We ran transition-state theory on RPBE//r²SCAN+rVV10 on the etch step I(g) → I (on the site's own Ge), with the surface's Ge-I parted (the first reaction of I• near the Ge-Si back bond of (*Si)GeI3) on Si(111) terminated with one H per outermost Si atom (1.15 nm² slab cell) (remark: r2SCAN+rVV10 missed its lab check on barriers; a barrierless path may exist; another bond may react more easily; semilocal DFT tends to lower or remove radicals' barriers; without the halogen atom's spin-orbit coupling) and found that its log10 of the rate per empty site in s⁻¹ for gas-phase reactant at 1 Torr crossing the barrier at 25 °C is -6.0, its log10 of the rate per empty site in s⁻¹ for gas-phase reactant at 1 Torr crossing the barrier at 250 °C is -1.7 and its log10 of the rate per empty site in s⁻¹ for gas-phase reactant at 1 Torr crossing the barrier at 600 °C is 0.6.